First-principles data

Formula  Space group  Case  Theory  Remark  Result
β-Si₃N₄  -  (Al_Si–Mg_Si) defect complex, charge 0, spin 1/2, about C1 symmetry, nucleus: N with 2 Si at 1.65 to 1.66 Å and 1 Mg at 1.91 Å, 3.11 Å from the atom with the most spin  DFT-HSE06  -  p-projected spin magnetization within the atom's PAW sphere 0.026 electrons
OH-terminated amorphous SiO₂ (4.1 OH nm⁻²)  -  etch step (*O)2SiCl2 + Cl2(g) → (*O)SiCl3 + *OCl (Cl2 breaking the Si-O back bond; once the site has reacted with 1 HCl), central Si with r(Si–O) = 1.60, 1.61 Å and r(Si–Cl) = 2.03, 2.04 Å before reaction, scissile bond 1.61 Å, A_cell = 1.45 nm²  rev-vdW-DF2//r2SCAN+rVV10  not checked against measurements; one patch of a glass that a learned potential made; one site of one small amorphous model; the surface is metastable, as it has a lower form  initial-state adsorption energy E_ad (negative for binding) -0.46 eV; energy change on forming the product from the separated reactants 0.89 eV
the reaction Si2Cl6* → 2 SiCl3* on Ni-terminated δ-Ni2Si(100) (axes b < a < c) precovered with 3.8 Cl per nm²  -  1.05 nm² cell  harmonic transition-state theory on r2SCAN+rVV10//rev-vdW-DF2  the same calculation in rev-vdW-DF2 missed its lab check on clean surfaces' barriers; the barrier may be too high, as the path starts above the reactants' lowest state; the surface itself rearranges; the layer rearranges into a higher form than its reference, and a lower one may exist; any barrier to entering the layer is left out; only an estimate, as no saddle converged; may be too fast, as any rise to the separated fragments isn't counted  log10 γ (reaction probability per gas-phase collision with the surface, no blocking by the layer, 300 °C) 0.0
AlH(CH₃)₂ on the Al/Ni-terminated NiAl(110) surface at an initial Ni adatom coverage of 22.4 nm⁻²  -  cell cross-section 0.94 nm^2  rev-vdW-DF2  the surface itself rearranges; the program warned about an electronic state; the layer rearranges into a higher form than its reference, and a lower one may exist; an adsorbed state may be short-lived; it may split as it lands  net adsorbate charge (Bader partitioning of the electron density) 0.51 e; change in surface work function after adsorption -0.79 eV; highest harmonic wavenumber of the adsorbate 3014 cm⁻¹
VN  P6̄m2  Geᵢ center  RPBE on r2SCAN geometries  not checked against measurements; it pushes an atom of N off its site  heat of solution of Ge from bulk germanium 11.21 eV
reaction Ru(CH2CHCHCH2)(PhEt)* → Ru(CH2CHCHCH2)* + PhEt* on Ru(10-15) precovered with 5.9 NH per nm²  -  1.69 nm² cell, PhEt: ethylbenzene  harmonic transition-state theory on RPBE//rev-vdW-DF2  the layer rearranges into a higher form than its reference, and a lower one may exist; the barrier may be far too high, as the path may not begin at the reactant's lowest pose; the search may have missed a lower arrangement of the layer; may be too fast, as any rise to the separated fragments isn't counted; the reactant is unbound in this method, so this means little  log₁₀ of the forward rate constant k_f (s⁻¹) at 200 °C 6.7; log₁₀ of the forward rate constant k_f (s⁻¹) at 300 °C 7.8; log₁₀ of the forward rate constant k_f (s⁻¹) at 400 °C 8.6
SiH₃CH₃ adsorbate on a tetragonal WSi₂(112) slab with Si termination and a pre-existing Cl adlayer of 8.0 atoms nm⁻²  -  cell cross-section 1.24 nm^2  rev-vdW-DF2  the surface itself rearranges; the layer rearranges into a lower form than its reference; may include a further rebuilding of the surface  adsorbate C–H bond length 1.10 angstrom; adsorbate C–Si bond length 1.88 angstrom; longest Si-H bond length in the adsorbate 1.50 angstrom
H-terminated 4H-SiC(0001) (one H per surface Si atom)  -  etch step (*C)3Si• + BCl3(g) → (*C)3SiCl + BCl2(g) (the dangling bond taking Cl from BCl3), supercell cross-section 0.98 nm²  r2SCAN+rVV10  this method missed its lab check on barriers; on the hexagonally stacked one of this polytype's two terraces; semilocal DFT tends to lower or remove radicals' barriers  activation energy from the adsorbed state 0.55 eV; E_TS (relative to separated reactants) 0.25 eV; activation energy of the reverse reaction starting from the adsorbed products 0.32 eV; max(E_later − E_earlier) over all pairs of states on the reaction pathway, desorption included 0.55 eV
reaction 3 Al(CH3CH(CH2)CH3)3(g) + 1/2 [Cu(Me-amd)]2(g) → CuAl2(s) + Al(CH3CH(CH2)CH3)2(Me-amd)(g) + 7 CH3C(CH2)CH3(g) + 7/2 H2(g)  -  Me-amd: N,N'-dimethylacetamidinate  ωB97M-V with measured sublimation enthalpies and rev-vdW-DF2's formation energy of the solid  this method missed its lab check  ΔH(298 K) of reaction 2.32 eV
rhombohedral AlLaO₃  -  Cu_Al center, total magnetic moment 1 μB for q = -1 and 0 μB for q = -2  DFT-HSE06  such energies were too low in their lab check  vertical electron photoionization energy of the defect in charge state -2 2.38 eV; vertical photoluminescence energy for hole capture at charge -2 3.08 eV; vertical photoionisation energy for hole release from charge state -1 5.45 eV
InP  P6₃mc  wurtzite, (0001)[21̄1̄0] shear, all other stress components relaxed  RPBE  the same calculation in r2SCAN missed its lab check  ideal shear strength τ_max (first peak of true stress vs. strain) 5.13 GPa
C  Fd-3m  Cl on C's site, net spin 3 μB at charge 0 and 2 μB at charge -1  DD-r2SCAN  the spin is unsure; such values missed their lab check  vertical transition energy for radiative electron capture, initial charge state 0 0.92 eV; vertical electron photoionization energy of the defect in charge state -1 1.83 eV; vertical photoluminescence energy for hole capture at charge -1 3.76 eV; vertical photoionisation energy for hole release from charge state 0 4.66 eV
diffusion of the pair of substitutional Ti and a vacancy on Si sites along the (112)[1-10] symmetric tilt grain boundary in C11b MoSi2  -  -  RPBE  not checked against measurements  migration activation energy E_a,m parallel to [11̄0] 2.37 eV; migration activation energy E_a,m parallel to [111̄] 3.89 eV; excess migration barrier over bulk for the easiest direction 1.32 eV; migration barrier in the easiest direction minus the bulk's, plus the segregation energy -0.69 eV
Al₃Pt₂  P3̄m1  nitrogen displaced off-center from the platinum lattice site  DFT-r2SCAN  not checked against measurements; a lower pair with a displaced host atom isn't counted  relative formation energy of N (most stable site = 0) under extreme Pt-rich conditions, at which a native defect forms at no energy cost 0.60 eV
gaseous InH(NEt2)  -  name: (diethylamido)hydridoindium  binary-encounter-Bethe (BEB) theory on G0W0 levels//ωB97X-D3(BJ)  not checked against measurements  Maxwellian electron-impact ionization rate coefficient at T_e = 2 eV 9.9e-16 m³/s; Maxwellian electron-impact ionization rate coefficient at T_e = 3 eV 5.9e-15 m³/s; Maxwellian electron-impact ionization rate coefficient at T_e = 5 eV 3.2e-14 m³/s; Maxwellian electron-impact ionization rate coefficient at T_e = 10 eV 1.5e-13 m³/s
the aqueous equilibrium [Sn(C2HO4)(H2O)3]⁺ ⇌ [Sn(C2O4)(H2O)2] + H2O + H⁺  -  ligand, in any protonation state: oxalate  ωB97M-V/SMD//B3LYP-D4 with 12 explicit outer waters plus a DLPNO-CCSD(T) correction found without them  the same calculation in ωB97M-V/SMD missed its lab check; the method's mean absolute error on like measurements is 1.9 log units  acid dissociation exponent at 25 °C -2.6
the reaction Ir(MeCp)(cod)* → Ir(cyclo[CCH2CH2CHCHCH2CH2CH])(MeCp)* + H* on Ir(211) precovered with 1.1 (MeCp) per nm²  -  1.82 nm² cell, cod: 1,5-cyclooctadiene  rev-vdW-DF2  this method missed its lab check on clean surfaces' barriers  TS energy vs. gas-phase reactant -3.50 eV
Sn on W's site in amorphous W50Si20N30  -  mean over sites  PBEsol on r2SCAN geometries  not checked against measurements; a learned potential made the glass; the glass settled further at some sites  E_f of the substitutional defect relative to bulk Sn and bulk W 2.11 eV
m-HfO₂  -  (Lu_Hf–Y_Hf) defect complex, in the q = 0 charge state  DFT-r2SCAN  -  Bader effective charge of an individual O atom at a distance of 5.7 Å from the defect center -1.31 e
GaInZnO₄  R3m  Sr_Zn center, ordered model, q = 0, defect density 1e20 cm⁻³, orientational average  PBEsol (partly with r2SCAN force constants) + T-matrix and Boltzmann transport  the same calculation in r2SCAN missed its lab check; the real, disordered material conducts heat much less well  κ_L at 200 K 23.3 W/m·K; κ_L at 400 K 11.6 W/m·K; κ_L at 600 K 7.93 W/m·K
V_Si near the interface of SiO₂ on a strain-relaxed Si₀.₇₅Ge₀.₂₅(001) substrate  -  in Si₀.₇₅Ge₀.₂₅, 3.8 Å off interface 1, site with 1 Ge and 3 Si bonds, E_F − E_VBM(Si₀.₇₅Ge₀.₂₅) = 0, Si as reservoir  DFT-r2SCAN  one site in one model; includes a wider rearrangement of the stack; the defect moves or rebonds away from this site; not converged with the cell's size; not checked against measurements  ΔH_f (q = -1) 3.04 eV
Ga_Al substitutional defect near the Al₂O₃/Al₀.₂₅Ga₀.₇₅N(0001) interface  -  0.9 Å into amorphous Al₂O₃ from interface 2 (N face, (0001̄), of Al₀.₂₅Ga₀.₇₅N), site bonded to 1 N + 3 O  DFT-HSE06  one site in one model  total spin moment in charge state +1 1 μ_B; nearest-neighbor distance of the Ga atom, to O, charge state +1 1.765 angstrom; intrinsic atomic orbital (IAO) partial charge of Ga in charge state +1 1.18 e; largest atomic Hirshfeld spin population, on N, charge state +1 0.73 μ_B
the gas-phase oxidative addition Pt(acac)2 + CH3CH2I → Pt(C2H5)(acac)2I  -  acac: acetylacetonate  ωB97M-V//ωB97X-D3(BJ)  this method missed its lab check on activation energies; backside and radical paths weren't searched  ΔH‡(298 K) relative to separated reactants on the singlet surface 173.8 kJ/mol
O monovacancy close to the am-SiO₂/beta-Ga₂O₃(010) heterointerface  -  within a-SiO₂, 3.1 Å beyond interface 1, first shell of 2 Si  DFT-HSE06  one site in one model  total spin moment in charge state +2 0.00 μ_B; R_min(Si-Si) across the vacancy (charge +2) 4.64 angstrom
amorphous Ga-Zn oxide (Ga:Zn = 2:1)  -  O atom (neighbours Ga at 1.80 Å (which has 4 O), Ga at 1.83 Å (4 O), Zn at 2.22 Å (5 O); 3.14 Å from the defect) at an O vacancy holding one H (charge +1; as H on metal; the missing O was bonded to 3 Ga; nearest metals Ga at 1.8 Å, Ga at 1.9 Å, Ga at 2.8 Å, Ga at 3.5 Å and Ga at 3.7 Å)  HSE06 on r2SCAN geometries  such values missed their lab check; a learned potential made the glass; includes a lasting rearrangement of the glass; the sign means little, as η is near 1  ¹⁷O NMR quadrupolar coupling parameter C_Q -5.50 MHz; EFG asymmetry parameter η 0.90
initially clean W(110) surface with F at a coverage of 4.7 × 10¹⁴ cm⁻²  -  recoil ejection of WF from the surface, WF with its shared ligands kicked outward normal to the surface, its W bonded to 10 surface W and 1 surface F atoms, its F atoms making 1 bonds to surface W, W 1.52 Å under the uppermost atom, 0.85 nm², 0 K, one run at 11.75 eV recoil  r2SCAN molecular dynamics  -  maximum restoring force on WF 4.29 eV/Å; WF displacement along the outward normal at peak force 0.700 angstrom; ejection angle from the surface normal as the WF clears the surface 39 °; tangential translational energy of the WF fragment as it breaks free of the surface 0.26 eV; internal (rotational + vibrational) kinetic energy of the ejected WF as it comes clear 0.28 eV; instantaneous kinetic energy of the substrate atoms as the WF breaks clear 1.02 eV
surface reaction H₂O_ads → OH_ads + H_ads on Rh(211) with 7.5 × 10¹⁴ cm⁻² of preadsorbed O  -  cell cross-section 1.07 nm^2  RPBE//rev-vdW-DF2  -  activation barrier relative to the adsorbed reactant 1.42 eV; reverse activation barrier from the separately adsorbed products 1.11 eV; TS energy vs. gas-phase reactant 1.30 eV; change in transition-state energy from the clean surface, with both energies relative to the gas 0.66 eV
free-standing (101)-cut membrane of rutile-structured GeO₂ (P42/mnm) comprising 6 cationic layers  -  1 O per face swapped for 2 F each, both faces, 2×1 cell of area 46 Å²  r2SCAN+rVV10  not checked against measurements  mean interplanar spacing of cation planes 1 and 2 over both film surfaces, indexed from each surface inwards 2.406 angstrom; mean interplanar spacing of cation planes 2 and 3 over both film surfaces, indexed from each surface inwards 2.411 angstrom; mean interplanar spacing of cation planes 3 and 4 over both film surfaces, indexed from each surface inwards 2.408 angstrom
aqueous cleavage of the Si-O bond of SiF-O at a corner of the cage Si4O6, whose other corners bear H (a cluster model of SiO2) by water (helped by H3PO4)  -  associative pathway, 3 additional explicit waters, etchant concentration 1 mol/L  B3LYP-D4/C-PCM  this method missed its lab check  Gibbs energy change at 25 °C on going from the structure at the foot of the ωB97M-V barrier to the one at its top 15.0 kJ/mol
Mn adatom on single-layer 1T-HfS₂  -  unreacted with the surface  HSE06+D3(BJ)//r2SCAN+rVV10  the same calculation in r2SCAN+rVV10 missed its lab check; the program warned about an electronic state  −E_ads, relative to the free atom (positive for stable adsorption) 1.95 eV
one Ti adatom on the Ta(110) surface biaxially compressed by 1.5%  -  -  DFT-PBEsol  not checked against measurements; functionals disagree on its spin  lowest-barrier direction's hop activation energy 0.253 eV
GaN  -  (As_N–Fe_Ga) defect complex, charge-state-specific ground-state geometry  DFT-r2SCAN  not checked against measurements  (0/+) CTL above the VBM 0.95 eV; rate of change with pressure of E_T − E_V for the (+1/0) level 9 meV/GPa; linear pressure coefficient of E_CBM − ε(+1/0) 26 meV/GPa